Computed values

GaAlAs2:Be (P-4m2, [Be] = 3.4×10²⁰ cm⁻³, 3.12% of Al sites), neutral dopants arranged periodically in an ordered alloy, cell fixed to the undoped r2SCAN cell by DFT-r2SCAN (remark: not checked against measurements) → SOC correction to E_V − E_F in a rigid-band model of the pristine host at equal hole density 0.074 eV
RhCl(CO)2 adsorbed on Rh(211) with a precoverage of 7.5 CH3 nm⁻², simulation cell of 1.07 nm² in the surface plane by r²SCAN+rVV10//rev-vdW-DF2 (remark: the same calculation in rev-vdW-DF2 missed its lab check on clean surfaces; the layer rearranges into a higher form than its reference, and a lower one may exist; the slab's lower magnetic state isn't used) → adsorption energy ΔE_ads (exothermic negative) -2.60 eV
pristine (110) facet of GaP, reaction As2(g) → As2* (adsorption of a growth species), periodic cell with a 1.25 nm² cross section by HSE06-D3(BJ)//r²SCAN+rVV10 (remark: not checked against measurements) → adsorption energy, negative values indicate binding -1.67 eV
an antiparallel bilayer of MgCl2 on PtS2 in AbC BaC stacking, sites lettered from the bottom, anions in capitals, strained to a common lattice by optB86b-vdW (remark: not checked against measurements) → energy referenced to the AbC AcB stacking order 1.94 meV per unit cell, vertical separation between the closest atomic planes of neighboring layers 3.092 Å, ΔV (top vacuum − bottom vacuum) 156.5 mV, rigid-layer shear mode frequency 18.1 1/cm, out-of-plane rigid-layer mode frequency 37.2 1/cm
H/Si(100)-(2×1) at 1 ML coverage (one H on each dimerized Si), band of the antisymmetric C-H stretch of CH2 bonded to two C (one mode per cell) at the reacting site after the step Si-H* + Ru(EtCp)(dmpd) → Si-Ru(EtCp)* + Hdmpd (dmpd = 2,4-dimethylpentadienyl), lateral cell size 1.2 nm² by DFT-PBEsol (remark: the product may have lower forms) → ν̃_harm 2958 1/cm
amorphous In-Ga-Zn oxide (In:Ga:Zn = 1:3:2), Zn atom (bonded to 4 O; 3.73 Å from the defect) at an O vacancy with one H 3.9 Å away (charge -1; as H on metal; the missing O was bonded to 2 Ga and 1 Zn; the metals nearest to the vacant site are Zn at 1.2 Å, Ga at 1.8 Å, Ga at 2.2 Å, Zn at 3.1 Å and Zn at 3.6 Å) by DFT-r2SCAN (remark: not checked against measurements; a learned potential made the glass; metals trap two of the electrons, and in HSE06 such forms are almost never as stable as charge +1; includes a lasting rearrangement of the glass; without the cell's charged background, about 0.2 eV higher per unit of positive charge; with the core hole its sign may differ) → initial-state zinc 1s core-electron binding energy minus its mean value in the film without defects 0.20 eV, defect-induced initial-state shift in the Zn 1s binding energy of the same atom 0.26 eV
cubic Y2O3 [Ia-3], Mn migration by the interstitial mechanism, path: the lowest for long-range travel, charge +3 by DFT-r2SCAN (remark: depends on the cell's size; a rival form or path lies close; not checked against measurements) → ΔV_m (> 0 if the migration barrier rises under compression) -4.1 Å³
scission of surface-bound CH3CCHCCH2 into surface-bound CH2CCHC and CH3 on the Co/Si termination of CoSi2(110) by r²SCAN+rVV10//rev-vdW-DF2 (remark: not checked against measurements) → Δ_rE for separately adsorbed species 0.88 eV
alpha-quartz silica, hydrogen interstitial adjacent to a phosphorus-on-silicon substitution, net magnetization 1 μB (q = +1), 0 μB (q = 0), metastable geometry for q = +1 by DD-r²SCAN (remark: one charge is never the lowest (negative U); such values missed their lab check) → relaxation energy in charge state +1, from the equilibrium geometry of charge state 0 3.19 eV, relaxation energy in charge state 0, from the equilibrium geometry of charge state +1 3.93 eV
alpha-gallium nitride, technetium-on-gallium substitution, charge +1, spin 1/2, about Cs symmetry, nucleus: Ga with 4 N at 1.93 to 1.98 Å, 3.15 Å from the atom with the most spin, mean of 4 alike by DFT-HSE06 → C_Q(⁶⁹Ga) 14.8 MHz, asymmetry parameter η 0.39, N↑ − N↓ in the atom's Voronoi cell 0.003 electrons, site-projected net spin of s character (PAW sphere) 0.001 electrons, p-orbital spin population in the atom's PAW sphere 0.003 electrons
monoclinic zirconia [P21/c], carbon interstitial, net magnetization 1 μB (q = -3), 0 μB (q = -4), metastable geometry for q = -3 by DD-r²SCAN (remark: one charge is never the lowest (negative U); the same atoms are lower as another defect; the host also self-traps holes; such barriers missed their lab check, and real ones can be far lower) → hole capture barrier from Marcus theory (initial charge state -4) 1.24 eV
the reaction AlH(dmap)* → AlH* + dmap* on Al-terminated Ni2Al3(10-11), dmap: 1-dimethylamino-2-propoxide by harmonic transition-state theory on optB88-vdW//rev-vdW-DF2 (remark: the same calculation in rev-vdW-DF2 missed its lab check on barriers; DFT didn't follow the whole path) → log10 of the forward rate constant in s⁻¹ at 200 °C 3.8, log10 of the forward rate constant in s⁻¹ at 300 °C 5.4, log10 of the forward rate constant in s⁻¹ at 400 °C 6.6, log10 of the reverse reaction rate per site in s⁻¹ at unit coverages and 300 °C 3.5